Computed values

Crystal  Space group  Case  Theory  Remark  Electronic DOS in a window of about ±0.4 eV centered on the Fermi energy [states/eV per atom]
NbW3Se4Te4  P3m1  neutral W-on-Se antisite (site 2 of 4), 36-atom cell  rVV10  -  0.375
Ta2V3W  R-3m  -  vdW-DF2  -  0.781
Ir3Cu  P4/mmm  neutral iridium on the copper site (Ir_Cu), supercell size: 32 atoms  r2SCAN  -  0.845
ScPt6In  P4/mmm  -  AM05  -  0.616
Ir4Ni  R-3m  -  MS-B86bl  -  1.068
TaMo4  I4/mmm  neutral Ta vacancy, 25-atom cell  SOGGA  -  0.666
In9Sn2Bi  P4/mmm  neutral indium monovacancy (V_In) (site 4 of 4), supercell size: 24 atoms  PBEsol  -  0.516
Y3Mn2Ge7  Cmmm  Si substituting for Ge (site 2 of 4), 7.14% Si  HISS  -  0.363
Zr2Cu2GeSiP2  P-4m2  -  HSE06  -  0.113
VHf2TaC4  R-3m  -  r²SCAN+SOC  -  0.320
layered perovskite Sr2RuO4  I4/mmm  Ca substituting for Ru, 1 in 5  TM  doubtful: the average over energy may be far from the value at the Fermi level itself, and can even change the other way  0.463
TiTaCo2  P4/mmm  neutral tantalum monovacancy (V_Ta), supercell size: 32 atoms  HSE06  -  0.456
LaYAl2  I4/mmm  -  r2SCAN  -  0.391
Ta6Nb2CN3  P2/m  antimony on the niobium site (Sb_Nb), 1 out of 4  rev-vdW-DF2  -  0.463
Pt7Cu  Fm-3m  rhodium on the copper site (Rh_Cu), 1 out of 4  r2SCAN  doubtful  1.260
Sr2Au2Ge3  P21/m  -  MS0  -  0.325